Computed values

With r2SCAN+U, we obtain for Sr2ZnCoO4 in No. 11 a cell volume per atom of 13.7 Å³ per atom.

With DFT (r2SCAN), we obtain for Gd3O4 in No. 164 a cell volume per atom of 15.3 Å³ per atom.

With r2SCAN+rVV10, we obtain for VTeF in Cmc21 a net magnetic moment μ of 0.00 μ_B/atom.

Calculations on AgFeO(SeO3) in No. 14 with r2SCAN+U+rVV10 yield a formation energy from the elements of -0.98 eV atom⁻¹.